Relaxed structures from a DFT study of interstitial O at the C core of the 90° Shockley partial in SiC (F-43m)

They can include metastable forms and reference structures, such as a clean host or a free molecule. Learned potentials proposed many of the starting structures, and made any amorphous part.

The defect in the dipole's cell (C288OSi288, charge +1, net moment 1 μB), relaxed in r2SCAN:
577
Lattice="15.0888 -15.1411 0.0158 16.9147 15.1411 -0.0209 0 0 12.3218" pbc="T T T"
C 15.711 -12.925 0.021
Si 17.458 -12.282 0.018
C 12.054 -10.414 0.023
C 17.395 -10.398 0.011
Si 13.836 -9.776 0.018
C 8.445 -7.885 0.026
C 13.822 -7.881 0.012
Si 15.607 -7.253 0.008
Si 10.241 -7.242 0.012
C 15.642 -5.363 0.005
Si 22.681 -4.808 0.008
Si 6.6 -4.701 0.017
Si 12.089 -4.716 0.004
C 22.712 -2.937 -0.001
C 6.526 -2.805 0.011
C 12.19 -2.822 0.002
Si 2.874 -2.199 0.016
Si 14.031 -2.198 0.001
C 2.621 -0.309 0.037
C 14.287 -0.313 0.001
Si 0.807 0.325 0.014
Si 6.047 0.367 0.027
C 27.266 2.147 0.031
Si 29.043 2.832 0.013
Si 12.825 2.9 -0.005
C 18.154 4.733 -0.003
C 23.553 4.677 0.031
C 12.865 4.763 0
Si 25.356 5.323 0.02
Si 14.63 5.378 -0.003
Si 19.952 5.352 0.004
C 9.337 7.235 -0.01
C 14.635 7.255 -0.001
C 19.967 7.252 0.002
Si 11.101 7.846 0.008
Si 16.4 7.889 -0.003
Si 21.756 7.884 0.01
C 11.076 9.705 0.03
C 16.361 9.778 -0.006
C 21.731 9.788 0.001
Si 18.126 10.409 -0.005
C 18.029 12.3 -0.009
Si 24.461 -2.374 0.112
Si 10.924 0.503 0.122
Si 23.549 2.747 0.063
C 24.94 -0.58 0.421
C 26.401 -0.63 0.991
Si 8.799 0.511 1.183
C 20.031 -10.37 1.532
C 16.492 -7.882 1.547
C 21.772 -7.889 1.534
Si 23.541 -7.301 1.543
Si 18.261 -7.25 1.543
C 23.53 -5.459 1.546
C 18.289 -5.37 1.54
C 12.965 -5.348 1.55
Si 20.064 -4.756 1.539
Si 9.366 -4.666 1.514
Si 14.772 -4.728 1.546
C 20.145 -2.873 1.532
C 14.876 -2.835 1.545
C 9.406 -2.733 1.456
Si 26.928 -2.397 1.467
Si 21.921 -2.277 1.54
Si 11.33 -2.157 1.527
Si 16.696 -2.204 1.535
C 22.187 -0.39 1.48
C 16.935 -0.318 1.52
Si 18.767 0.309 1.491
Si 30.159 0.328 1.528
C 3.262 2.229 1.54
C 13.644 2.222 1.536
C 18.962 2.198 1.522
C 8.448 2.318 1.469
Si 20.801 2.8 1.529
Si 4.981 2.907 1.519
Si 10.202 2.95 1.526
Si 15.427 2.853 1.535
C 15.495 4.738 1.537
C 20.849 4.706 1.541
C 10.219 4.794 1.535
Si 6.695 5.401 1.507
Si 11.99 5.383 1.539
Si 17.276 5.369 1.536
C 11.987 7.243 1.548
C 17.29 7.261 1.537
Si 13.746 7.875 1.54
Si 19.071 7.89 1.54
C 13.709 9.754 1.537
C 19.04 9.788 1.537
Si 15.458 10.4 1.534
Si 20.82 10.427 1.539
C 15.362 12.291 1.526
Si 17.103 12.934 1.528
C 16.88 14.827 1.529
C 13.054 -12.921 1.568
Si 14.818 -12.288 1.562
C 14.742 -10.4 1.557
Si 11.136 -9.798 1.566
Si 16.508 -9.767 1.552
C 11.132 -7.882 1.555
Si 7.546 -7.236 1.566
Si 12.931 -7.25 1.553
C 7.55 -5.299 1.553
Si 25.275 -4.851 1.606
C 3.824 -2.814 1.56
Si 5.608 -2.152 1.572
C 5.336 -0.261 1.616
C 11.735 -0.297 1.586
Si 3.475 0.346 1.569
Si 13.496 0.336 1.553
C 24.393 2.095 1.647
Si 26.283 2.708 1.595
C 26.254 4.658 1.559
Si 22.659 5.322 1.57
C 22.669 7.249 1.553
C 25.223 -3.017 1.677
Si 23.971 0.205 1.85
O 26.27 -0.027 2.269
C 9.089 -0.277 2.913
Si 8.594 -2.112 3.03
C 19.551 -0.336 3.048
Si 21.356 0.263 3.006
Si 7.58 2.953 3.019
C 7.581 4.801 3.043
C 15.719 -12.921 3.101
Si 17.466 -12.281 3.099
C 12.072 -10.387 3.105
C 17.398 -10.399 3.092
Si 13.848 -9.762 3.097
Si 19.151 -9.757 3.083
C 8.444 -7.883 3.104
C 13.831 -7.873 3.092
C 19.133 -7.888 3.082
Si 20.896 -7.273 3.077
Si 10.237 -7.229 3.092
Si 15.613 -7.248 3.088
C 15.647 -5.36 3.084
C 20.903 -5.418 3.079
C 10.256 -5.3 3.077
Si 22.668 -4.846 3.081
Si 12.08 -4.703 3.089
Si 17.432 -4.732 3.08
Si 6.652 -4.644 3.098
C 22.676 -3.02 3.077
C 27.823 -2.861 3.066
C 12.161 -2.802 3.095
C 17.534 -2.846 3.075
C 6.646 -2.671 3.096
Si 2.866 -2.2 3.093
Si 14.022 -2.192 3.087
Si 19.326 -2.223 3.069
C 2.628 -0.306 3.094
C 14.287 -0.307 3.103
C 29.299 -0.311 3.057
Si 0.822 0.329 3.081
Si 16.104 0.326 3.077
Si 10.866 0.355 3.096
C 11.015 2.24 3.06
C 16.283 2.213 3.072
C 21.665 2.153 3.091
C 27.304 2.245 3.15
C 5.827 2.347 3.071
Si 18.089 2.841 3.067
Si 12.792 2.86 3.073
Si 29.069 2.872 3.096
C 12.847 4.737 3.078
C 18.16 4.735 3.073
C 23.553 4.675 3.131
Si 25.357 5.327 3.1
Si 9.344 5.402 3.07
Si 14.62 5.366 3.076
Si 19.959 5.356 3.079
C 14.628 7.248 3.077
C 9.338 7.252 3.075
C 19.977 7.264 3.079
Si 11.107 7.851 3.092
Si 16.396 7.885 3.076
Si 21.772 7.901 3.087
C 11.086 9.705 3.113
C 16.357 9.775 3.073
C 21.763 9.828 3.079
Si 12.816 10.377 3.076
Si 18.122 10.407 3.074
C 18.024 12.299 3.067
Si 14.453 12.931 3.057
Si 24.358 -2.344 3.248
Si 6.002 0.503 3.204
Si 23.543 2.743 3.18
Si 27.527 0.395 3.263
C 23.854 -0.509 3.733
Si 8.118 0.517 4.269
C 22.314 -0.503 4.398
Si 14.823 -12.288 4.646
C 14.743 -10.4 4.639
C 20.033 -10.363 4.631
Si 11.156 -9.765 4.646
Si 16.51 -9.767 4.633
C 11.143 -7.861 4.633
C 16.492 -7.882 4.628
C 21.78 -7.878 4.618
Si 18.261 -7.251 4.622
Si 23.549 -7.279 4.631
Si 7.544 -7.234 4.644
Si 12.938 -7.241 4.631
C 18.288 -5.374 4.621
C 23.548 -5.425 4.634
C 7.549 -5.301 4.638
C 12.971 -5.345 4.625
Si 20.061 -4.765 4.617
Si 9.363 -4.666 4.629
Si 14.775 -4.726 4.623
C 20.136 -2.893 4.613
C 3.81 -2.83 4.627
C 14.881 -2.837 4.621
C 9.4 -2.734 4.625
Si 21.909 -2.328 4.6
Si 5.579 -2.154 4.632
Si 16.696 -2.203 4.615
Si 26.968 -2.247 4.636
C 16.932 -0.318 4.612
Si 3.423 0.342 4.649
Si 13.441 0.344 4.642
Si 18.741 0.315 4.591
Si 30.185 0.326 4.615
C 3.259 2.231 4.628
C 13.635 2.223 4.616
C 18.949 2.205 4.609
C 8.439 2.321 4.554
Si 15.425 2.85 4.611
Si 20.779 2.818 4.613
Si 4.981 2.914 4.625
Si 10.197 2.909 4.596
C 15.493 4.736 4.614
C 20.841 4.719 4.624
C 26.284 4.735 4.647
C 10.217 4.769 4.605
Si 22.651 5.337 4.649
Si 6.701 5.405 4.594
Si 11.986 5.375 4.619
Si 17.277 5.366 4.614
C 11.987 7.239 4.628
C 17.29 7.257 4.615
C 22.666 7.258 4.632
Si 13.746 7.875 4.616
Si 19.071 7.886 4.618
C 13.711 9.755 4.611
C 19.037 9.782 4.613
Si 15.459 10.403 4.61
Si 20.815 10.419 4.616
C 15.364 12.295 4.6
Si 17.109 12.933 4.607
C 16.906 14.829 4.603
C 13.059 -12.922 4.654
Si 25.304 -4.816 4.67
C 25.287 -2.959 4.723
Si 11.294 -2.157 4.651
C 26.789 -0.358 4.706
C 5.183 -0.285 4.683
C 11.573 -0.27 4.691
C 24.577 2.147 4.746
Si 26.354 2.842 4.686
Si 25.008 0.263 4.97
C 7.825 -0.286 5.982
Si 21.506 0.259 6.03
Si 19.333 -2.22 6.142
Si 8.321 -2.147 6.103
C 19.625 -0.338 6.091
Si 16.092 0.325 6.146
C 21.691 2.159 6.13
C 5.875 2.257 6.149
Si 18.082 2.843 6.148
Si 7.587 2.94 6.106
C 7.58 4.79 6.128
Si 9.346 5.39 6.144
C 18.032 12.3 6.149
C 15.72 -12.923 6.186
Si 17.465 -12.279 6.182
C 12.061 -10.403 6.186
C 17.4 -10.394 6.174
Si 13.842 -9.77 6.18
Si 19.151 -9.739 6.165
C 8.442 -7.872 6.188
C 13.826 -7.876 6.173
C 19.139 -7.868 6.163
Si 20.908 -7.252 6.159
Si 10.241 -7.236 6.174
Si 15.61 -7.25 6.169
C 15.644 -5.36 6.165
C 20.928 -5.381 6.16
C 10.271 -5.323 6.158
Si 22.701 -4.786 6.173
Si 6.6 -4.699 6.177
Si 12.089 -4.714 6.165
Si 17.432 -4.732 6.16
C 22.754 -2.902 6.172
C 27.851 -2.913 6.162
C 6.526 -2.804 6.171
C 12.19 -2.821 6.162
C 17.534 -2.844 6.155
Si 2.877 -2.199 6.176
Si 14.031 -2.197 6.161
C 2.632 -0.308 6.198
C 14.286 -0.313 6.161
C 29.385 -0.33 6.164
Si 0.824 0.327 6.179
Si 27.59 0.28 6.192
Si 6.047 0.368 6.187
C 16.276 2.212 6.152
C 27.282 2.176 6.215
C 11.067 2.344 6.151
Si 23.548 2.759 6.224
Si 29.055 2.844 6.184
Si 12.826 2.901 6.155
C 18.154 4.734 6.156
C 23.551 4.686 6.193
C 12.866 4.764 6.159
Si 25.35 5.344 6.182
Si 14.631 5.38 6.155
Si 19.952 5.353 6.162
C 9.342 7.242 6.151
C 14.635 7.258 6.155
C 19.967 7.253 6.162
Si 11.106 7.854 6.17
Si 16.401 7.889 6.155
Si 21.756 7.885 6.169
C 11.083 9.716 6.194
C 16.362 9.778 6.151
C 21.731 9.789 6.16
Si 12.828 10.36 6.157
Si 18.128 10.409 6.153
Si 14.475 12.912 6.152
Si 24.523 -2.321 6.318
Si 10.924 0.504 6.283
C 25.052 -0.501 6.778
Si 8.8 0.511 7.343
C 26.576 -0.496 7.526
C 9.406 -2.732 7.617
C 22.152 -0.382 7.627
Si 18.758 0.311 7.649
C 8.449 2.318 7.63
C 13.064 -12.931 7.731
Si 14.822 -12.289 7.727
C 14.743 -10.402 7.719
C 20.033 -10.368 7.694
Si 11.131 -9.798 7.726
Si 16.508 -9.767 7.713
C 11.13 -7.881 7.717
C 16.492 -7.882 7.708
C 21.776 -7.884 7.695
Si 12.93 -7.251 7.714
Si 23.547 -7.295 7.704
Si 7.543 -7.23 7.729
Si 18.262 -7.249 7.704
C 23.542 -5.451 7.709
C 18.29 -5.369 7.7
C 7.549 -5.296 7.715
C 12.964 -5.349 7.711
Si 20.065 -4.754 7.699
Si 9.365 -4.664 7.676
Si 14.771 -4.729 7.706
C 20.142 -2.87 7.69
C 3.826 -2.815 7.721
C 14.874 -2.835 7.705
Si 21.916 -2.273 7.697
Si 26.963 -2.332 7.711
Si 5.609 -2.152 7.733
Si 11.331 -2.157 7.688
Si 16.693 -2.204 7.694
C 11.736 -0.297 7.747
C 16.93 -0.318 7.68
Si 3.479 0.346 7.733
Si 13.496 0.335 7.713
Si 30.196 0.317 7.7
C 3.265 2.23 7.703
C 13.645 2.222 7.697
C 18.959 2.199 7.682
Si 26.268 2.739 7.738
Si 20.796 2.803 7.688
Si 4.984 2.908 7.681
Si 10.202 2.95 7.686
Si 15.427 2.852 7.694
C 15.495 4.737 7.695
C 20.846 4.709 7.701
C 26.243 4.676 7.716
C 10.22 4.793 7.695
Si 22.654 5.329 7.73
Si 6.698 5.404 7.669
Si 11.991 5.381 7.699
Si 17.277 5.368 7.696
C 11.99 7.241 7.707
C 17.291 7.26 7.696
C 22.667 7.254 7.714
Si 13.749 7.871 7.698
Si 19.072 7.889 7.7
C 13.716 9.746 7.697
C 19.041 9.787 7.697
Si 15.464 10.394 7.694
Si 20.82 10.427 7.699
C 15.376 12.28 7.687
Si 17.114 12.929 7.691
C 16.907 14.823 7.695
Si 25.292 -4.844 7.771
C 5.339 -0.261 7.778
C 24.381 2.11 7.815
C 25.263 -3.005 7.855
Si 23.898 0.231 8.01
C 9.089 -0.278 9.074
Si 27.397 0.265 9.116
Si 19.149 -9.759 9.244
C 19.13 -7.89 9.243
Si 15.607 -7.255 9.248
Si 20.893 -7.276 9.237
C 15.642 -5.365 9.244
C 20.899 -5.421 9.238
C 10.255 -5.301 9.238
Si 22.664 -4.853 9.24
Si 17.428 -4.736 9.24
C 22.666 -3.029 9.23
C 27.851 -2.915 9.246
C 17.527 -2.848 9.234
Si 14.021 -2.193 9.248
Si 19.318 -2.225 9.227
Si 8.594 -2.112 9.191
C 19.538 -0.337 9.208
C 29.284 -0.337 9.185
Si 0.828 0.325 9.248
Si 16.103 0.325 9.239
Si 21.333 0.264 9.165
C 11.015 2.238 9.22
C 16.283 2.212 9.233
C 27.246 2.165 9.246
C 5.827 2.346 9.232
Si 18.088 2.841 9.229
Si 29.033 2.822 9.24
Si 12.792 2.858 9.233
Si 7.58 2.951 9.18
C 12.847 4.734 9.238
C 18.159 4.735 9.235
C 7.58 4.799 9.204
Si 9.344 5.399 9.23
Si 14.621 5.362 9.235
Si 19.958 5.356 9.242
C 9.338 7.247 9.236
C 14.631 7.24 9.236
C 19.977 7.264 9.241
Si 16.397 7.881 9.237
Si 21.771 7.902 9.25
C 16.362 9.769 9.234
C 21.762 9.828 9.241
Si 12.828 10.349 9.241
Si 18.125 10.405 9.236
C 18.029 12.295 9.231
Si 14.465 12.914 9.217
C 15.72 -12.925 9.265
Si 17.466 -12.282 9.262
C 12.052 -10.42 9.262
C 17.396 -10.401 9.253
Si 13.834 -9.78 9.257
C 8.441 -7.882 9.267
C 13.823 -7.885 9.252
Si 10.235 -7.231 9.254
Si 12.079 -4.705 9.25
Si 6.651 -4.644 9.261
C 12.16 -2.804 9.256
C 6.646 -2.671 9.258
Si 2.869 -2.201 9.256
C 2.632 -0.308 9.259
C 14.287 -0.308 9.265
Si 10.866 0.354 9.256
C 21.655 2.154 9.251
Si 23.528 2.759 9.341
C 23.545 4.683 9.292
Si 25.35 5.329 9.261
Si 11.108 7.841 9.252
C 11.092 9.689 9.274
Si 24.347 -2.357 9.394
Si 6.002 0.502 9.368
C 23.823 -0.524 9.819
Si 8.117 0.516 10.429
C 22.299 -0.515 10.543
C 26.714 -0.391 10.655
Si 30.148 0.308 10.747
C 8.439 2.319 10.716
C 13.038 -12.939 10.803
Si 14.808 -12.299 10.801
C 14.734 -10.409 10.798
C 20.03 -10.367 10.792
Si 11.148 -9.782 10.802
Si 16.502 -9.773 10.793
C 11.139 -7.873 10.792
C 16.486 -7.888 10.789
C 21.775 -7.886 10.778
Si 18.256 -7.256 10.782
Si 23.544 -7.29 10.79
Si 7.543 -7.237 10.807
Si 12.934 -7.248 10.791
C 12.969 -5.351 10.785
C 18.281 -5.379 10.78
C 23.537 -5.44 10.792
C 7.549 -5.303 10.801
Si 20.053 -4.772 10.775
Si 25.295 -4.841 10.823
Si 9.363 -4.668 10.79
Si 14.773 -4.73 10.784
C 20.122 -2.898 10.768
C 3.81 -2.831 10.791
C 14.88 -2.84 10.782
C 9.4 -2.735 10.787
Si 21.892 -2.341 10.75
Si 26.947 -2.288 10.76
Si 5.579 -2.155 10.795
Si 11.294 -2.158 10.812
Si 16.695 -2.205 10.777
C 5.182 -0.286 10.846
C 16.932 -0.319 10.776
Si 3.422 0.341 10.813
Si 13.441 0.343 10.804
Si 18.741 0.314 10.757
C 3.258 2.229 10.79
C 13.634 2.222 10.778
C 18.947 2.203 10.773
Si 15.425 2.849 10.773
Si 20.777 2.815 10.778
Si 26.332 2.801 10.814
Si 4.979 2.911 10.786
Si 10.196 2.906 10.757
C 15.493 4.735 10.777
C 20.84 4.717 10.787
C 26.279 4.707 10.797
C 10.215 4.765 10.766
Si 22.649 5.337 10.814
Si 6.698 5.4 10.754
Si 11.985 5.369 10.78
Si 17.276 5.365 10.776
C 11.987 7.23 10.789
C 17.289 7.256 10.778
C 22.664 7.257 10.796
Si 13.75 7.858 10.776
Si 19.07 7.885 10.781
C 13.72 9.726 10.77
C 19.037 9.781 10.777
Si 15.461 10.393 10.771
Si 20.815 10.418 10.779
C 15.369 12.285 10.763
Si 17.109 12.93 10.768
C 16.888 14.824 10.758
C 25.264 -2.995 10.865
C 11.573 -0.271 10.852
C 24.55 2.134 10.888
Si 24.944 0.241 11.03
C 7.826 -0.287 12.144
Si 21.524 0.251 12.203
Si 27.546 0.27 12.16
Si 19.146 -9.744 12.325
C 19.133 -7.875 12.323
Si 20.9 -7.262 12.319
C 20.913 -5.396 12.319
C 10.27 -5.327 12.318
Si 17.43 -4.735 12.322
C 27.85 -2.953 12.28
C 17.534 -2.846 12.317
Si 19.335 -2.224 12.305
Si 8.321 -2.148 12.264
C 19.635 -0.341 12.255
C 29.337 -0.342 12.305
Si 16.093 0.324 12.309
C 16.276 2.212 12.315
C 21.693 2.152 12.293
C 5.875 2.255 12.311
C 11.066 2.343 12.313
Si 18.082 2.842 12.312
Si 7.586 2.937 12.267
C 7.578 4.787 12.289
Si 9.344 5.386 12.305
Si 12.828 10.332 12.301
Si 14.461 12.901 12.3
